Simulation summary

compound	space group	system	functional	remark	Ag–Al nearest-neighbour bond length for charge -2 [angstrom]	Ag–Al nearest-neighbour bond length for charge -3 [angstrom]
alpha-Al2O3	R-3c	interstitial Ag	DD-RSH-CAM	this charge state isn't settled	2.20	2.28